Computed values

We ran HSE06 on r2SCAN geometries on an O atom (bonded to 4 Zn; 3.20 Å from the defect) at an O vacancy holding one H (charge +1; as H on metal; the missing O was bonded to 4 Zn; nearest metals Zn at 1.6 Å, Zn at 2.0 Å, Zn at 2.1 Å, Zn at 2.9 Å and Zn at 3.5 Å) in amorphous oxide of Ga and Zn in the atomic ratio 1:5 (remark: such values missed their lab check; a learned potential made the glass) and found that its ¹⁷O quadrupole coupling constant (C_Q) is 1.33 MHz.

When an O atom (neighbours Ga at 1.83 Å (which has 4 O), Ga at 1.84 Å (4 O), Ga at 1.93 Å (4 O); 3.35 Å from the defect) at an O vacancy holding one H (charge +1; as H on metal; the missing O was bonded to 1 Ga and 2 Zn; nearest metals Zn at 1.7 Å, Zn at 2.0 Å, Ga at 2.9 Å, Ga at 3.0 Å and Ga at 3.4 Å) in amorphous oxide of Ga and Zn in the atomic ratio 1:1 is calculated with HSE06 on r2SCAN geometries (remark: such values missed their lab check; a learned potential made the glass), the ¹⁷O quadrupole coupling constant (C_Q) is 4.45 MHz and the ηQ is 0.18.

When cobalt at the aluminum position (CoAl) in sapphire (aluminium oxide) (M_tot = 3 μ_B at q = -1, M_tot = 2 μ_B at q = -2) is calculated with HISS (remark: such values missed their lab check), the classical (Franck-Condon) emission energy for radiative electron capture at charge -1 is 0.91 eV, the Franck-Condon photoionization energy for electron release from charge -2 is 3.24 eV, the classical (Franck-Condon) emission energy for radiative hole capture at charge -2 is 6.21 eV and the vertical valence-band-to-defect transition energy, initial charge -1 is 8.53 eV.

When a surface Si atom (bonded to 3 N, and to C and Mg of the adsorbate; 0.2 Å below the adsorbate-free surface's top heavy atom) beside reacted MgCp2 (split into C5H5Mg (on N and Si) and C5H5 (on Si)) on bare β-Si3N4(0001) (coverage 0.67 per nm²) is calculated with r2SCAN+rVV10 (remark: the surface is metastable, as it has a lower form; other products may be lower), the shortest Si–N bond length is 1.73 Å, the longest Si–N bond length is 1.77 Å, the length of the Si-C bond to the adsorbed species is 1.99 Å and the length of the Si-Mg bond to the adsorbed species is 2.77 Å.

We ran rev-vdW-DF2 on the band of the Si-O stretch of OH bonded to Si (mixed with the Si-O stretch of O bonded to Ga and Si; one mode per cell) at the reacting site after the step O-Si(SiCl3)Cl2* + H2O → O-Si(SiCl3)Cl(OH)* + HCl (earlier: Si2Cl6 binds at O-H and loses Cl as HCl; SiCl3 = trichlorosilyl) on InGaZnO4 (amorphous, surface OH: 6.9 nm⁻²) (supercell cross-section 1.2 nm²) (remark: not checked against measurements; one small patch, and a learned potential made the glass; the product may have lower forms) and found that its infrared intensity per cell for polarization perpendicular to the surface is 0.2 km/mol.

When a defect pair of scandium at the hafnium position and titanium at the hafnium position (ScHf–TiHf) in ferroelectric orthorhombic hafnium dioxide (charge 0, spin 1/2, about C1 symmetry, nucleus: Hf with 7 O at 2.02 to 2.30 Å, 2.3 Å from the atom with the most spin) is calculated with HSE06 (remark: hardly checked against measurements for such a metal; a lower, rearranged state exists; the electron may be partly the host's own; the isotropic part lacks core polarization), the isotropic hyperfine coupling constant of ¹⁷⁷Hf is -13.3 MHz and the ¹⁷⁷Hf anisotropic hyperfine parameter b (A∥ = a + 2b) is -0.55 MHz.

We ran LAK on r2SCAN geometries on Zn2SnO4 (P4122) with 25% of the Sn sites occupied by Sb (3.1×10²¹ cm⁻³) (periodic dopants in charge state q = 0, undoped lattice parameters from r2SCAN, w/o SOC) (remark: the same calculation in HSE06 missed its lab check) and found that its theoretical band gap change of the undoped host at the same electron concentration in a jellium background is -0.020 eV, its optical band gap widening (undoped host, same electron concentration, jellium background) is 1.897 eV, its electron effective mass from the plasma frequency (undoped host in jellium, same n) is 0.571 m₀ and its bare plasma energy of the jellium-doped host at the same electron density is 2.73 eV.

We ran r²SCAN on an O atom (of a hydroxyl; neighbours Ga at 1.97 Å (which has 5 O), Ga at 2.08 Å (5 O), Ga at 2.11 Å (5 O); H at 0.990 Å; 0.99 Å from the defect) at interstitial H (charge -1; as a hydroxyl; nearest metals Ga at 2.3 Å, Ga at 2.5 Å, Ga at 2.5 Å, Ga at 2.6 Å and Ga at 2.7 Å) in amorphous In-Ga-Zn oxide (In:Ga:Zn = 1:4:1) (remark: not checked against measurements; a learned potential made the glass; it may ionize in a larger cell; metals trap two of the electrons, and in HSE06 such forms are almost never as stable as charge +1; without the cell's charged background, about 0.2 eV higher per unit of positive charge; with the core hole its sign may differ) and found that its initial-state O 1s core-level shift (CLS) from the mean O binding energy in the defect-free film is 0.73 eV and its initial-state O 1s core-level binding energy shift relative to the same atom in the defect-free structure is 1.12 eV.

When the gas-phase dissociation Co(NH2)(cod)⁺ → Co(NH2)⁺ + cod (cod: 1,5-cyclooctadiene) is calculated with ωB97M-V//ωB97X-D3(BJ) (remark: not checked against measurements), the energy of dissociation at 0 K is 3.25 eV.

When a C atom (bonded to 3 H and C; one of 2 alike) of intact adsorbed iPrOH on clean (010) surface of β-Ga2O3 (θ = 0.73 nm⁻²) is calculated with PBEsol ΔSCF on r2SCAN+rVV10 geometries (remark: not checked against measurements; the surface is metastable, as it has a lower form), the C 1s chemical shift with respect to C bonded to 3 H and C in isopropyl alcohol vapor, averaged over 2 atoms is 0.03 eV.

When an O atom (bonded to 3 Ga; 3.46 Å from the defect) at an O vacancy (charge 0; the missing O was bonded to 2 Ga and 1 Zn; nearest metals Zn at 1.3 Å, Ga at 1.6 Å, Ga at 2.8 Å, Ga at 3.2 Å and Ga at 3.5 Å) in amorphous Ga-Zn oxide (Ga:Zn = 2:1) is calculated with HSE06 on r2SCAN geometries (remark: such values missed their lab check; a learned potential made the glass; includes a lasting rearrangement of the glass), the ¹⁷O quadrupole coupling constant (C_Q) is 6.25 MHz.

When cobalt (P63/mmc, no. 194) (constant hydrostatic P = 8 GPa, tension ∥ [0001], other σij relaxed, σ and ε referenced to the state under P alone) is calculated with PBEsol (remark: past the first instability in PBEsol), the deformation enthalpy at 27.5% elongation is 577.1 meV atom⁻¹, the deformation enthalpy at 30% elongation is 647.9 meV atom⁻¹, the deformation enthalpy at 32.5% elongation is 718.3 meV atom⁻¹, the deformation enthalpy at 35% elongation is 788.1 meV atom⁻¹ and the deformation enthalpy at 37.5% elongation is 856.9 meV atom⁻¹.

We ran LAK on r2SCAN geometries on an In atom (neighbours O at 2.04, 2.10, 2.11 and 2.14 Å; nearest metal Ga at 3.38 Å; 4.35 Å from the defect) at an O vacancy (charge +1; the missing O was bonded to 2 In and 1 Ga; nearest metals In at 2.0 Å, Ga at 2.0 Å, In at 2.0 Å, In at 3.5 Å and In at 3.9 Å) in amorphous oxide of In and Ga in the atomic ratio 2:1 (remark: a learned potential made the glass; the structure isn't a minimum in HSE06; it may ionize in a larger cell; this form is never the stable one in HSE06) and found that its Ns↑ − Ns↓ in the atom's PAW sphere is 0.003 electrons, its p component of the local spin magnetization in the PAW sphere is 0.001 electrons and its atomic d spin population ρd within the PAW radius is 0.000 electrons.

When subsurface interstitial Cl under the Si-terminated TaSi2(10-12) surface (1.0 Cl atoms/nm², most stable site up to 2.15 Å deep) is calculated with RPBE on rescaled rev-vdW-DF2 geometries (remark: the same calculation in rev-vdW-DF2 missed its lab check on pure metals; a host atom moved far off its site; metastable, as a structure with a displaced host atom lies over 1 eV lower; reference state: a host atom moved far off its site), the ΔE vs. Cl(ads) is 6.69 eV.

When B on Ga's site next to Cu on Ga's site in zinc-blende GaAs (F-43m) (charge -2, Cs symmetry) is calculated with HSE06 at r2SCAN's lattice, the average B–As bond length (4 bonds of the defect B, 64-site supercell, single k-point) is 2.167 Å.

When 2H-WSe2 (P63/mmc) with Tc on 4.17% of the W sites (6.7×10²⁰ cm⁻³) (bulk layered crystal, periodic array of neutral dopants, at the undoped r2SCAN+rVV10 lattice, site symmetry mm2, no spin-orbit coupling) is calculated with TASK on r2SCAN+rVV10 geometries (remark: not checked against measurements; another form is close in energy, and other methods may prefer it), the total magnetization per dopant atom is 1 μB, the local spin moment m_Tc is 0.57 μB and the magnetic moment on the atoms neighboring Tc is 0.04 μB.